DFT results

| Compound | Symmetry | Functional | Result |
|---|---|---|---|
| K4OsO4 | No. 12 | r2SCAN | energy above hull 11 meV/atom; cohesive energy 4.01 eV/atom; density 3.99 g/cm³; formation energy with spin-orbit coupling -1.461 eV/atom |
| ScSeS | No. 12 | r2SCAN shifted to the HSE06 gap | refractive index at 589 nm (at 10° from a) 3.05; refractive index at 589 nm (along b) 3.18; refractive index at 589 nm (nearly perpendicular to the ab plane) 3.93 |